| Crystal | Symmetry | Theory | Remark | Relative total energy (Cm phase taken as zero) [meV/atom] |
|---|---|---|---|---|
| Se₂SnSr | Pmc2₁ | LDA | doubtful: it includes the strain energy of another functional's geometry | 8.16 |
| CuZr | R-3m | WC | doubtful: it includes the strain energy of another functional's geometry | 334.0 |
| GaBr2 | P-3m1 | LDA | doubtful: it includes the strain energy of another functional's geometry | 139.8 |